Calculated properties

We ran HSE06 ΔSCF on r2SCAN+rVV10 geometries on a Ga atom (bonded to 3 Cl, and to O of the surface) of intact adsorbed GaCl3 on α-cristobalite SiO2(101) with 2.4 OSiMe3 and 2.4 OH per nm² (coverage 0.61 per nm²) (remark: its lab check passed, but had no case like this; one of several forms of this termination; its calibration, in a metal, may not carry over) and found that its Ga 2p3/2 BE (vs. E_vac of the adsorbate-free surface, one-point calibration to experiment) is 1123.98 eV.
We ran r2SCAN-D4//ωB97X-D3(BJ) on the vapor-phase reaction of SiH(CH3)3 with SiH3N(CH3)2 to form SiH(CH3)2(N(CH3)2) and SiH3CH3 (remark: not checked against measurements) and found that its enthalpy change of the reaction at 298 K is -6.2 kJ mol⁻¹.
We ran G0W0@ωB97X-D3(BJ)//ωB97X-D3(BJ) on gaseous BH3(OMe2) (name: (dimethyl ether)trihydridoboron) and found that its BE of occupied level 7 (levels counted from the highest, degeneracies grouped) is 15.6 eV, its BE of occupied level 8 (levels counted from the highest, degeneracies grouped) is 17.6 eV, its BE of occupied level 9 (levels counted from the highest, degeneracies grouped) is 17.7 eV and its BE of occupied level 10 (levels counted from the highest, degeneracies grouped) is 19.0 eV.
When Zn replacing Y (Zn_Y) in cubic yttrium oxide (charge +2, spin 3/2, on the Y site with 6 O at a mean 2.28 Å, about C3 symmetry, nucleus: Y with 6 O at 2.22 to 2.33 Å, 2.3 Å from the atom with the most spin, mean of 3 alike) is calculated with HSE06 (remark: a lower, rearranged state exists; the ground state is unsure; the isotropic part lacks core polarization), the ⁸⁹Y HFC principal value (smallest in magnitude) is 1.73 MHz, the intermediate-magnitude principal value of the ⁸⁹Y hyperfine tensor is 2.32 MHz and the ⁸⁹Y HFC principal value (largest in magnitude) is 2.42 MHz.
When loss of one H atom from adsorbed CH3CH(CH3)CH3 to the surface, forming CH3CH(CH2)CH3* and H*, on Al-terminated Ni2Al3(10-11) is calculated with r2SCAN+rVV10//rev-vdW-DF2 (remark: not checked against measurements), the reaction energy with each species adsorbed separately is -0.43 eV.
When the reaction Ir(MeCp)(chd)* → Ir(chd)* + (MeCp)* on Ir(211) precovered with 5.5 H per nm² (1.82 nm² cell, chd: 1,3-cyclohexadiene) is calculated with harmonic transition-state theory on optB88-vdW//rev-vdW-DF2 (remark: the same calculation in rev-vdW-DF2 missed its lab check on clean surfaces' barriers; an adsorbate's ring lies on the surface, and has nearly left its metal; may be too fast, as any rise to the separated fragments isn't counted), the base-10 logarithm of the forward reaction rate constant in s⁻¹ at 200 °C is 11.5, the base-10 logarithm of the forward reaction rate constant in s⁻¹ at 300 °C is 11.8 and the base-10 logarithm of the forward reaction rate constant in s⁻¹ at 400 °C is 12.1.
We ran HISS on C substituting for O near the a-Al2O3/a-InGaZn4O7 interface (in the amorphous InGaZn4O7, 1.9 Å away from interface 1) (remark: one site in one model; a metastable level in HSE06; includes a wider rearrangement of the stack; the same calculation in HSE06 missed its lab check) and found that its (0/-1) charge transition level above the a-InGaZn4O7 VBM is 1.96 eV.
We ran PBE0-D3(BJ)/SMD//B3LYP-D4 on the aqueous cleavage of the Si-O bond of Si(OH)F2-OSiH3 (a cluster model of SiO2) by acid hydrolysis with H3O⁺ (no further explicit waters, etchant at 1 mol/L, associative path) (remark: this method missed its lab check; the change with temperature is unreliable; with so few waters the barrier may be far off) and found that its common logarithm of the transition-state theory (TST) rate per bond per second in 1 molar etchant at 80 °C is -2.4 and its common logarithm of the transition-state theory (TST) rate per bond per second in 1 molar etchant at 160 °C is -0.8.
When an O atom (in CHO2; bonded to C, and to La of the surface; accepting 3 H bonds from O) of reacted HCOOH (split into CHO2 (on La) and H (on O)) on hydroxylated hexagonal La2O3(0001) with a surface OH concentration of 10.0 × 10¹⁴ cm⁻² (at a coverage of 0.83/nm²) is calculated with PBEsol ΔSCF on r2SCAN+rVV10 geometries (remark: not checked against measurements; one of several forms of this termination; the surface is metastable, as it has a lower form; other products may be lower; a little less sure, as it converged slowly), the O 1s binding energy minus that of O bonded to C in gaseous HCOOH is -3.68 eV.
When an O atom (bonded to 4 In at 2.09 to 2.25 Å) (the higher in coupling of 2 such) in amorphous InGaO_x (In/Ga = 3/1) (quenched, defect-free, sample ID 8) is calculated with HSE06 on r2SCAN geometries (remark: such values missed their lab check; a learned potential made the glass), the ¹⁷O quadrupole coupling constant (C_Q) is -1.68 MHz.
We ran TASK on an O vacancy with added N near the interface of SiO2 on GaN(1-100) (0.7 Å into the amorphous SiO2 from interface 1) (remark: one site in one model; shallow levels aren't counted; includes a wider rearrangement of the stack) and found that its preferred charge state in the p-type limit (Fermi level at the GaN VBM) is 0.00 e and its stable charge state for the Fermi level at the GaN conduction band minimum is -1 e.
When the transition state in the aqueous cleavage of the Ti-O bond of Ti(OH)3-OTi(OH)3 (a cluster model of TiO2) by OH⁻ (1 further explicit water, etchant at 1 mol/L, hydrolysis; at this point: Ti-O breaks) is calculated with B3LYP-D4/C-PCM, the internuclear distance of the scissile Ti–O bond to the leaving group is 2.826 Å and the abs(ν_imag) is 95 cm-1.